First-principles data

Calculations on Sc2Mg2Cu2AgZn (P-4m2) with r2SCAN yield an imaginary part of the interband dielectric function at 0.5 eV of 87, an imaginary part of the interband dielectric function at 0.75 eV of 45, an imaginary part of the interband dielectric function at 1 eV of 28, an imaginary part of the interband dielectric function at 1.25 eV of 19, an imaginary part of the interband dielectric function at 1.5 eV of 11 and an imaginary part of the interband dielectric function at 2 eV of 7.4.

With r2SCAN, we obtain for Pd5CaSrAs2 (P4/mmm, No. 123) an imaginary part of the interband dielectric function at 0.5 eV of 58, an imaginary part of the interband dielectric function at 0.75 eV of 45, an imaginary part of the interband dielectric function at 1 eV of 33, an imaginary part of the interband dielectric function at 1.25 eV of 13, an imaginary part of the interband dielectric function at 1.5 eV of 11 and an imaginary part of the interband dielectric function at 2 eV of 12.

With r2SCAN, we obtain for SrAu6Ga (R-3m) an imaginary part of the interband dielectric function at 3 eV of 7.8 and an imaginary part of the interband dielectric function at 5 eV of 4.6.

Calculations on Pt3Mg5 (I4/mcm, No. 140) with r2SCAN yield an imaginary part of the interband dielectric function at 3 eV of 9.8 and an imaginary part of the interband dielectric function at 5 eV of 4.5.